Simulation summary

[r2SCAN] IrRu11Ba20O48 (Pm, monoclinic), Ir-193 Mossbauer data: quadrupole splitting (Ir) = 5.62 mm/s, field gradient Vzz (Ir) = 36.5 ×10²¹ V/m², field gradient's asymmetry (Ir) = 0.00
[r2SCAN+U] Co3Sr5F19 (Cc, monoclinic): mean Bader charge (Sr) = 1.75 e, mean Bader charge (Co) = 1.99 e, mean Bader charge (F) = -0.77 e